Simulation summary

formula; symmetry; functional; result
Ir49Re3Hf12; Fm-3m; DFT-r2SCAN; V/N 15.1 Å³ per atom
AgOF; P-1; DFT-r2SCAN; "calculated density 5.29 g/cm3; energy relative to the most stable decomposition products 48 meV atom⁻¹; atomization energy per atom 2.91 eV per atom"
PdCoGe; Cmcm; DFT-r2SCAN; formation energy per atom -0.20 eV per atom
VAlO3; R32; DFT-HSE06; calculated VBM–CBM gap 2.54 eV
Cu3SF; P-1; r2SCAN+rVV10; V/N 14.7 Å³ per atom
IrFeV2; Pccm; DFT-r2SCAN; "highest magnetic moment on any atom 3.01 μB; volume magnetization μ_0M 0.56 T; Fermi-level spin polarization magnitude 14 %"
Y3ScSi3; Pnma; DFT-r2SCAN; "calculated density 4.19 g/cm3; energy relative to the most stable decomposition products 14 meV atom⁻¹; atomization energy per atom 5.18 eV per atom; electronic density of states at the Fermi level N(E_F) 0.62 per eV per atom"
(0 1 0)-oriented NiCo4 surface; P2_1/m; DFT-r2SCAN; E_surf 2.28 J/m^2